formula, system, functional, remark, peak absorption cross section at the oxygen K edge (1st peak out of 3) [Mb], absolute height of the 2nd of 3 peaks in the oxygen K-edge absorption spectrum [Mb], O K-edge XANES intensity at the top of peak 3 of 3 (as a cross section) [Mb]
amorphous InGaZnO4, "O atom (neighbours Ga at 1.91 Å (which has 5 O), In at 2.16 Å (5 O), In at 2.17 Å (5 O), In at 2.22 Å (6 O)), defect-free, quenched sample 4, 1 eV broadening, energy scale calibrated to ZnO's measured peak", r2SCAN with a full core hole, not checked against measurements; a learned potential made the glass, 1.16, 0.79, 0.50